MoO2I2 adsorbed on Mo(321) precovered with 16.2 B per nm² (1.11 nm² cell) was studied in rev-vdW-DF2 (remark: this method missed its lab check on clean surfaces; it may split as it lands; the search may have missed a lower arrangement of the layer; the clean surface was searched harder than the layer), where its change in E$_{ads}$ with respect to the pristine surface (positive = less strongly bound) equals 3.34 eV.
Within r²SCAN+rVV10//rev-vdW-DF2, Rh(EtCp)(CO)2 adsorbed on Rh(111) precovered with 10.2 H per nm² (1.57 nm² surface supercell) (remark: the same calculation in rev-vdW-DF2 missed its lab check on clean surfaces; it may split as it lands; the slab's lower magnetic state isn't used) is found to have a change in E$_{ads}$ with respect to the pristine surface (positive = less strongly bound) of 0.26 eV.
Ru(CH2CHCH2)2(cod) adsorbed on Ru(0001) precovered with 7.5 O per nm² (1.59 nm² cell, cod: 1,5-cyclooctadiene) was studied in RPBE//rev-vdW-DF2 (remark: the same calculation in rev-vdW-DF2 missed its lab check on clean surfaces; it may split as it lands), where its change in E$_{ads}$ with respect to the pristine surface (positive = less strongly bound) equals -0.18 eV.
Within r²SCAN+rVV10//rev-vdW-DF2, IrCl(CO)$_3$ adsorbed on Ir(111) already carrying 5.8 CO adsorbates per square nanometre (1.03 nm² surface supercell) (remark: the same calculation in rev-vdW-DF2 missed its lab check on clean surfaces; the layer rearranges into a higher form than its reference, and a lower one may exist; it may split as it lands) is found to have a change in E$_{ads}$ with respect to the pristine surface (positive = less strongly bound) of 0.86 eV.